DFT results

Si(100)-(2×1), with one Cl on each dimer atom, band of the Si-Cl stretch of Cl bonded to Si (mixed with the motion of the slab's own bonds; the lower in wavenumber of 2 such; 7 modes per cell), 1.2 nm² cell | GGA-PBEsol | harmonic freq. (intensity-weighted avg.): 539 1/cm
hydroxylated m-HfO₂(-111) with 2.3 terminal and 2.3 bridging OH groups per nm², band of the bend of CH bonded to two C (mixed with the C-C stretch of CH bonded to two C; the highest in wavenumber of 9 such; one mode per cell) at the reacting site after the step OH* + aniline → NHPh* + H2O, cell area 1.3 nm² | rev-vdW-DF2 (remark: such values missed their lab check in r2SCAN+rVV10; the product may have lower forms) | harmonic frequency ω: 1472 1/cm